DFT results

Calculations on a complex of Ti incorporated on the Al sublattice and Sc incorporated on the Al sublattice in aluminium nitride (charge 0, spin 1/2, about Cs symmetry, nucleus: Sc with 4 N at 2.03 to 2.09 Å, part of the defect, 3.12 Å from the atom with the most spin) with HSE06 hybrid DFT (remark: not checked against measurements) yield a ⁴⁵Sc quadrupolar coupling constant C_Q of -12.1 MHz and a η of 0.47. With PBEsol on HSE06 geometries, we obtain for a complex of Sc incorporated on the Zr sublattice and Al incorporated on the Zr sublattice in m-zirconium oxide (charge -1, spin 1/2, about C1 symmetry, nucleus: Sc with 7 O at 2.06 to 2.37 Å, part of the defect, 2.37 Å from the atom with the most spin) (remark: not checked against measurements; this charge is never the stable one) a ⁴⁵Sc quadrupolar coupling constant C_Q of -15.1 MHz. Calculations on Sc incorporated on the Y sublattice in cubic yttrium(III) oxide (charge +1, spin 1/2, on the Y site with 6 O at a mean 2.28 Å, about C1 symmetry, nucleus: Sc with 6 O at 2.07 to 2.29 Å, part of the defect, 2.29 Å from the atom with the most spin) with HSE06 hybrid DFT (remark: not checked against measurements) yield a ⁴⁵Sc quadrupolar coupling constant C_Q of -23.2 MHz and a η of 0.15. With r²SCAN on HSE06 geometries, we obtain for a complex of Ti incorporated on the Hf sublattice and Sc incorporated on the Hf sublattice in baddeleyite-type hafnium dioxide (charge 0, spin 1/2, about C1 symmetry, nucleus: Sc with 7 O at 2.12 to 2.32 Å, part of the defect, 2.19 Å from the atom with the most spin) (remark: not checked against measurements; a lower, rearranged state exists) a ⁴⁵Sc quadrupolar coupling constant C_Q of 14.6 MHz. With HSE06 hybrid DFT, we obtain for a complex of Sc incorporated on the Hf sublattice and Sc incorporated on the Hf sublattice in ordered Hf₀.₅Zr₀.₅O₂ in Pc (polar orthorhombic phase, Hf and Zr in alternate (001) planes, charge -1, spin 1/2, about C1 symmetry, nucleus: Sc with 7 O at 2.11 to 2.31 Å, part of the defect, 2.15 Å from the atom with the most spin) (remark: not checked against measurements; this charge is never the stable one; the sign means little, as η is near 1) a ⁴⁵Sc quadrupolar coupling constant C_Q of -8.88 MHz and a η of 0.95. Calculations on Sc on Si's site next to a vacancy of C in 4H-SiC in P63mc (4H polytype, charge 0, spin 1/2, on the hexagonal site of C and the quasi-cubic site of Si, about Cs symmetry, nucleus: Sc with 4 C at 2.13 to 2.91 Å, part of the defect, 2.84 Å from the atom with the most spin) with PBEsol on HSE06 geometries (remark: not checked against measurements) yield a ⁴⁵Sc quadrupolar coupling constant C_Q of -6.14 MHz.